Simulation summary

Q: What does r²SCAN give for a neutral tin interstitial in ordered Sn0.25Si0.75 [C2] (32-atom cell, Si-rich growth conditions)?
A: The energy of formation is 1.31 eV.

Q: What does revPBE+D3(BJ) give for a (010) slab of Sr2CN2Cl2 [C2/m] (6.3 Å thick) (remark: doubtful: it includes the strain energy of another functional's geometry)?
A: The γ_surf is 0.61 J m-2.

Q: What does PBE+D3 give for a neutral rubidium monovacancy (14-fold site) in Ba3K3Rb2 [Pmma] (32-atom supercell, elemental reference states) (remark: doubtful: it includes the strain energy of another functional's geometry)?
A: The energy of formation is 0.31 eV.

Task: estimate the GGA-PBEsol result for the (100) surface of YMnAl [P4/nmm] (10.5 Å film).
Answer: N(E) within ~0.2 eV of E_F 0.988 states/eV per atom, spin polarization P close to the Fermi level -17.78 % and largest local magnetic moment (spin contribution) 2.548 μB

Task: estimate the PET-OMAD-S (machine-learned potential) result for vanadium on the titanium site in Mo2Nb3TiC3 [P3m1] (site fraction 1/4).
Answer: energy of substitution 0.50 eV

Q: What does GGA-PBE give for VNb3C2 [P3m1]?
A: The enthalpy of formation is -0.50 eV per atom.

Q: What does LDA give for a (001) slab of germanium-III (hydrogen-terminated film, 10.5 Å thick) (remark: doubtful: it includes the strain energy of another functional's geometry)?
A: The surface formation energy with respect to the bulk and H2 molecules is 0.216 J m-2.

Q: What does LDA give for HfZrTi6N8 [Amm2]?
A: The N(E) within ~0.4 eV of E_F is 0.405 states/eV per atom.

Q: What does GGA-PBEsol give for the (100) surface of BaPbSn2O6 [I-42m] (8.8 Å film)?
A: The IP is 5.80 eV.

Q: What does GGA-PBEsol give for a (10-10) slab of 3R-silver gallium oxide (5.2 Å thick)?
A: The γ_surf is 1.23 J m-2.

Task: estimate the GGA-PBEsol result for a sheet of ZrTiSn2S4Se4 (remark: doubtful).
Answer: work function Φ 5.73 eV

Q: What does PET-OMAD-S (machine-learned potential) give for GaAl3SbAs3 [R3m]?
A: The K_0 is 61 GPa.